DD-PBE0 on HSE06 geometries gives a hafnium interstitial defect in diamond cubic elemental silicon (charge 0, spin 1, about C3v symmetry, nucleus: Si with 4 Si at 2.33 to 2.35 Å, 4.54 Å from the atom with the most spin, mean of 6 alike) (remark: the ground state is unsure; sensitive to the k-mesh) a Voronoi atomic spin population ρ of 0.010 electrons. r²SCAN+rVV10 gives the reaction Si-O + NH3 → Si-NH2 + H-O of one molecule with one Si-O bond in SiO$_2$ glass (one typical site, d(Si–O) = 1.63 Å, ∠Si–O–Si = 126°, attacked Si coordination 4 O, leaving O coordination 2 Si, molecule not yet present) (remark: a learned potential made the glass) an atoms-in-molecules (AIM) charge on the Si undergoing attack of 3.26 e and a Bader charge of the leaving oxygen of -1.63 e. transition-state theory on r²SCAN+rVV10 gives one NH3 molecule in hydrogenated amorphous carbon (a-C:H) with 36% H (modelled as C96H54) (remark: not checked against measurements; the glass is a bond-switching model; for the intact gas, which may also react with the glass; uncertain by an order of magnitude or more; a real film may be far more permeable) a log10 permeability in mol/(m s Pa) at 200 °C (dilute-gas limit, median of 5 cells) of -32.8 and a log10 permeability in mol/(m s Pa) at 400 °C (dilute-gas limit, median of 5 cells) of -27.6. LAK on r²SCAN geometries gives an In atom (bonded to 5 O; 2.80 Å from the defect) at an O vacancy (charge +2; the missing O was bonded to 2 In and 1 Ga; nearest metals In at 2.1 Å, Ga at 2.4 Å, In at 2.8 Å, In at 3.1 Å and In at 3.5 Å) in amorphous ternary oxide containing indium and gallium in a mole ratio of 3 to 1 (remark: such values missed their lab check, which had only other elements; a learned potential made the glass; includes a lasting rearrangement of the glass) a quadrupole coupling constant C_Q of ¹¹⁵In of -337 MHz. a collision-limit estimate on r²SCAN-D4//PBE0-D3(BJ) predicts that the gas-phase reaction SiF3(NiPr2) → SiF3 + NiPr2 (remark: not checked against measurements) has an upper-bound log10 k(p→∞) at 200 °C, with k in s⁻¹ of -24.6, an upper-bound log10 k(p→∞) at 300 °C, with k in s⁻¹ of -16.9 and an upper-bound log10 k(p→∞) at 400 °C, with k in s⁻¹ of -11.4. RPBE gives the Σ51 (551)[1-10] symmetric tilt grain boundary in rock-salt ZrN (remark: not checked against measurements) a work of separation, W$_{sep}$ of 2.82 J/m². r²SCAN+rVV10 predicts that wurtzite AlN with B on 16.7% of the cation sites and Y on 16.7% of the cation sites (stress-free, one quasi-random Al32B8Y8N48 cell) has an ECN(Al) of 3.9, an average length of bonds to Al of 1.897 Å, an ECN(B) of 3.0, an average length of bonds to B of 1.517 Å, an ECN(Y) of 4.3 and an average length of bonds to Y of 2.239 Å. DD-PBE0 on HSE06 geometries predicts that a titanium atom occupying a hafnium lattice site in baddeleyite-type hafnium dioxide (charge -1, spin 1/2, about C1 symmetry, nucleus: Ti with 7 O at 2.03 to 2.32 Å, part of the defect and with the most spin) (remark: transition-metal guests' couplings missed their lab check; much of the isotropic part may be the PAW potential's error; the orbital term is left out, and may be large) has a ⁴⁷Ti isotropic hyperfine coupling constant of 42.4 MHz. LAK on r²SCAN geometries predicts that an O atom (bonded to 2 In and 1 Zn; 3.28 Å from the defect) at an O vacancy (charge +2; the missing O was bonded to 2 In and 1 Ga; nearest metals In at 2.1 Å, In at 2.3 Å, Ga at 2.7 Å, Ga at 3.3 Å and Ga at 3.9 Å) in underdense amorphous InGaZnO$_4$ of density 4.75 g/cm³ (remark: such values missed their lab check; a learned potential made the glass) has a ¹⁷O quadrupole coupling constant (C_Q) of 4.77 MHz. rev-vdW-DF2 predicts that H2O adsorbed on Ru(0001) precovered with 7.9 O per nm² (1.02 nm² cell) has a q$_{Bader}$(ads) of 0.10 e, a work function change upon adsorption, ΔΦ of -0.57 eV and a maximum harmonic vibrational wavenumber of the adsorbate of 3613 cm-1. transition-state theory on rev-vdW-DF2//r²SCAN+rVV10 predicts that the reaction [C2H4S]H* + RuO4 → [C2H4S]ORuO2(OH)* at a full inhibitor layer of ethanethiol (bound by EtSH → C2H5S* + ½ H2; 6.1 per nm²) on Cu(111) (clean surface) (10 Pa gas pressure, 1.48 nm² cell) (remark: not checked against measurements; each molecule is taken to wait as the bound ion; with estimated vibrations) has a log10 of the fraction of impinging molecules that react at 250 °C of -7.3. rev-vdW-DF2//r²SCAN+rVV10 predicts that the etch step *WO + *Cl → WOCl(g) (the W is an adatom, and takes Cl from the terrace) on W(110) with 0.9 Cl/nm² on the terrace (cell area 1.13 nm²) (remark: not checked against measurements; the open-shell product is less sure) has an energy of reaction with the products at infinite separation of 6.08 eV, a ΔE$_{des}$ of the gaseous product of 5.17 eV and an E$_{des}$ (from the most stable adsorbed form found) of 6.63 eV. rev-vdW-DF2 predicts that MoOCl2 adsorbed on Mo/Si-terminated tetragonal MoSi2(110) has a shortest adsorbate-to-substrate Mo–Si bond distance of 2.27 Å, a minimum Mo(ads)-Mo(surf) bond distance of 2.75 Å, a shortest adsorbate-to-substrate Cl–Mo bond distance of 2.52 Å, a shortest adsorbate-to-substrate O–Si bond distance of 1.75 Å, a shortest adsorbate-to-substrate O–Mo bond distance of 2.12 Å and a longest Mo-Cl bond length in the adsorbate of 2.69 Å. scalar-relativistic ωB97M-V predicts that an isolated pair of neutral V and La atoms (lowest electronic state found, relative to the separate atoms) (remark: not checked against measurements) has a pair potential V(r) at r = 0.7 Å of 625.4 eV, a pair potential V(r) at r = 0.8 Å of 389.8 eV, a pair potential V(r) at r = 0.9 Å of 244.2 eV, a pair potential V(r) at r = 1 Å of 150.8 eV, a pair potential V(r) at r = 1.1 Å of 95.45 eV and a pair potential V(r) at r = 1.2 Å of 61.36 eV. ωB97M-V with measured sublimation enthalpies and rev-vdW-DF2's formation energy of the solid predicts that the reaction Co(CH2CHCH2)(CO)3(g) + 2 SiH3N(CH3)2(g) → CoSi2(s) + CH3CHCH2(g) + 2 HN(CH3)2(g) + 3 CO(g) + 3/2 H2(g) (remark: this method missed its lab check) has a 298 K reaction enthalpy of -1.47 eV. optB88-vdW//rev-vdW-DF2 gives decomposition of adsorbed CH$_3$CCH$_2$N(CH$_3$)CH$_3$ to adsorbed N(CH$_3$)$_2$ and adsorbed CH$_3$CCH$_2$ on Ni/Si-terminated NiSi(111) (remark: the same calculation in rev-vdW-DF2 missed its lab check) an E$_{TS}$ − E$_{IS}$, with the adsorbed reactant as initial state of 0.93 eV. rev-vdW-DF2 predicts that CH$_3$CNHCH* on Rh(111) has a q$_{Bader}$(ads) of -0.06 e, a ΔWF on adsorption, 1.01 nm² per adsorbate of -1.21 eV and a maximum harmonic vibrational wavenumber of the adsorbate of 3332 cm-1. optB88-vdW//rev-vdW-DF2 gives SiHCl$_3$(ads) → SiCl$_3$(ads) + H(ads) on the Mo(111) surface (remark: not checked against measurements) a reaction energy at infinite separation of the adsorbed species of -2.39 eV. r2SCAN meta-GGA gives As on O's site in α-quartz GeO2 (P3121) a Bader charge of the As atom in charge state +5 of 1.92 e, a Bader charge of the As atom in charge state +3 of 1.53 e, a Bader charge of the As atom in charge state +1 of 0.80 e, a Bader charge of the As atom in charge state 0 of -0.04 e and a Bader charge of the As atom in charge state -1 of -0.38 e. B2GP-PLYP-D3(BJ)//ωB97X-D3(BJ) gives the gas-phase dissociation SnEt2Cl → SnEt2 + Cl (remark: not checked against measurements) a bond strength (BDE, 0 K) of 3.03 eV. ωB97M-V//r²SCAN+rVV10 gives HCl on bare C-type (bixbyite) In$_2$O$_3$(111) (coverage 0.56 per nm², reacted: split into Cl (on In) and H (on O), 1 Cl-H bond opened) (remark: not checked against measurements; other products may be lower) a reactive adsorption energy from the gas (negative if exothermic) of -2.87 eV. r²SCAN+rVV10 gives the reaction O-H* + GeCl4 → O-GeCl3* + HCl on OH-terminated amorphous Al$_2$O$_3$ (7.2 OH nm⁻²) (supercell area of 1.11 nm²) (remark: not checked against measurements; one patch of a glass that a learned potential made; the slab has a lower form) a ΔE$_{rxn}$ (separated reactants → adsorbed products) of -0.77 eV, an overall energy change of reaction from isolated reactants to isolated products of -0.35 eV and an energy required to desorb the gaseous product of 0.42 eV. ωB97X-D3(BJ) gives the gas-phase ligand-exchange TS for WOCl$_4$ + Al(CH$_3$)$_3$ → WO(CH$_3$)Cl$_3$ + Al(CH$_3$)$_2$Cl (singlet channel, step 2 out of 2) a magnitude of ν$_{imag}$ of 76 cm-1 and a q$_{Hirshfeld}$ (first reactant fragment) of -0.06 e. ωB97M-V//ωB97X-D3(BJ) predicts that the gas-phase dissociative electron attachment e⁻ + VO(OiPr)3 → V(OiPr)3⁻ + O (remark: not checked against measurements) has a thermodynamic threshold (T = 0 K) of 4.92 eV. DFT (PBEsol) gives vanadium at a substitutional site in face-centered cubic gold (remark: this method missed its lab check) a ΔE$_f$ at a hydrostatic volume change ΔV/V$_0$ = -1.5% of -36 meV, a ΔE$_f$ at a hydrostatic volume change ΔV/V$_0$ = +1.5% of 32 meV, a formation energy shift under -2% in-plane biaxial strain on (111) of -64 meV, a formation energy shift under +2% in-plane biaxial strain on (111) of 5 meV, a formation energy change ΔE$_{form}$ (uniaxial stress ∥ [100], -1% strain) of -4 meV and a formation energy change ΔE$_{form}$ (uniaxial stress ∥ [100], +1% strain) of -2 meV. RPBE//r²SCAN+rVV10 gives the reaction NH2* + H2S → SH* + NH3 (surface group's replacement) on AlN(10$\bar{1}$0) surface with one NH$_2$ bonded to each topmost Al atom and one H to each topmost N atom (simulation cell of area 0.93 nm²) (remark: not checked against measurements) an activation barrier (from an intermediate) of 1.26 eV, a transition-state energy relative to the separated reactants of 1.31 eV, a back-reaction barrier from the surface-bound products of 1.45 eV and an overall E$_a$ (max. rise from any state to a later state, incl. desorption) of 1.31 eV. r²SCAN-D4//ωB97X-D3(BJ) gives the gas-phase DEA reaction SbFCl$_2$ + e⁻ → SbCl$_2$ + F⁻ (remark: not checked against measurements) a thermodynamic threshold (T = 0 K) of 1.35 eV. PBEsol on r²SCAN geometries gives vacancy-mediated silicon diffusion in NbN (niobium(III) nitride) (P$\bar{6}$m2) (Nb sublattice, paired with V_Nb, rich limits at the elemental references or the onset of spontaneous vacancy formation, other compounds not considered) (remark: the same calculation in r2SCAN missed its lab check; diffusion in real samples may be far faster) a diffusion activation energy at the equilibrium vacancy concentration under Nb-rich conditions of 5.88 eV and a diffusion activation energy at the equilibrium vacancy concentration under N-rich conditions of 3.21 eV. HSE06 hybrid DFT predicts that Fe on W's site in free-standing monolayer 2H-WSe2 (remark: a charge is only barely stable) has a lowest-energy charge state for a mid-gap Fermi level of 0.00 e, a highest thermodynamically stable charge state of 1 e and a stable charge state, min. of -1 e. ωB97X-D3(BJ) gives gaseous SiCl3(OiPr) (name: trichloro(isopropoxy)silane) a length of the shortest bond between central Si and ligand Cl of 2.016 Å, a center-to-ligand d$_{max}$(Si–Cl) of 2.032 Å, a r(Si-O) of 1.606 Å, a minimum bond angle θ(Cl–Si–Cl) of 107 °, a largest ∠Cl–Si–Cl of 110 ° and a smallest chlorine–silicon–oxygen angle of 108 °. LC-ωPBE-D3(BJ)/SMD//B3LYP-D4 with no outer waters gives the aqueous conversion of [In(NH2OH)(H2O)5]³⁺ (octahedral, singlet, ligand bound by 1 O on N, protonated at amine N) to [In(NH2OH)(H2O)6]³⁺ (capped octahedral, singlet, ligand bound by 1 O on N, protonated at amine N) (balanced by liquid water; ligand, in any protonation state: hydroxylamine) (remark: not checked against measurements) a ΔG°(25 °C) of 19.9 kJ/mol.